Calculated properties

compound; system; theory; remark; result
pair of neutral Sr and W atoms in vacuum; lowest electronic state found, head-on collision, vs. center-of-mass energy; scalar-relativistic Hartree-Fock; not checked against measurements; "distance of closest approach at 300 eV 0.946 angstrom; distance of closest approach at 1000 eV 0.696 angstrom; distance of closest approach at 3000 eV 0.513 angstrom"
an isolated pair of neutral Ar and W atoms; lowest electronic state found, head-on collision, by centre-of-mass energy; scalar-relativistic r²SCAN; "not checked against measurements; lacks spin-orbit coupling, which matters here"; "distance of closest approach at 1 eV 2.321 angstrom; distance of closest approach at 3 eV 1.996 angstrom; distance of closest approach at 10 eV 1.660 angstrom; distance of closest approach at 30 eV 1.383 angstrom; distance of closest approach at 100 eV 1.083 angstrom"
an isolated pair of neutral Si and Bi atoms; lowest electronic state found, head-on collision, by centre-of-mass energy; scalar-relativistic Hartree-Fock; "not checked against measurements; lacks spin-orbit coupling, which matters here"; "distance of closest approach at 1 eV 2.065 angstrom; distance of closest approach at 3 eV 1.909 angstrom; distance of closest approach at 10 eV 1.668 angstrom; distance of closest approach at 30 eV 1.403 angstrom; distance of closest approach at 100 eV 1.094 angstrom"
pair of neutral Mg and S atoms in vacuum; lowest electronic state found, head-on collision, vs. center-of-mass energy; scalar-relativistic ωB97M-V; not checked against measurements; "distance of closest approach at 1 eV 1.676 angstrom; distance of closest approach at 3 eV 1.587 angstrom; distance of closest approach at 10 eV 1.400 angstrom; distance of closest approach at 30 eV 1.137 angstrom; distance of closest approach at 100 eV 0.825 angstrom; distance of closest approach at 300 eV 0.602 angstrom"
pair of neutral Na and Ba atoms in vacuum; lowest electronic state found, head-on collision, vs. center-of-mass energy; scalar-relativistic CCSD(T); not checked against measurements; "distance of closest approach at 10 eV 1.754 angstrom; distance of closest approach at 30 eV 1.393 angstrom; distance of closest approach at 100 eV 1.024 angstrom; distance of closest approach at 300 eV 0.771 angstrom; distance of closest approach at 1000 eV 0.527 angstrom; distance of closest approach at 3000 eV 0.3521 angstrom"
pair of neutral Na and Cr atoms in vacuum; lowest electronic state found, head-on collision, vs. center-of-mass energy; scalar-relativistic r²SCAN; not checked against measurements; "distance of closest approach at 1 eV 2.006 angstrom; distance of closest approach at 3 eV 1.742 angstrom; distance of closest approach at 10 eV 1.419 angstrom; distance of closest approach at 30 eV 1.153 angstrom; distance of closest approach at 100 eV 0.865 angstrom; distance of closest approach at 300 eV 0.609 angstrom"
isolated neutral Sc–Sc diatomic system; lowest electronic state found, head-on collision, vs. center-of-mass energy; scalar-relativistic LDA; not checked against measurements; "distance of closest approach at 1 eV 1.666 angstrom; distance of closest approach at 3 eV 1.582 angstrom; distance of closest approach at 10 eV 1.418 angstrom; distance of closest approach at 30 eV 1.203 angstrom; distance of closest approach at 100 eV 0.930 angstrom; distance of closest approach at 300 eV 0.708 angstrom"
pair of neutral V and Br atoms in vacuum; lowest electronic state found, head-on collision, vs. center-of-mass energy; scalar-relativistic CCSD(T); not checked against measurements; "distance of closest approach at 30 eV 1.309 angstrom; distance of closest approach at 100 eV 1.036 angstrom; distance of closest approach at 300 eV 0.796 angstrom; distance of closest approach at 1000 eV 0.550 angstrom"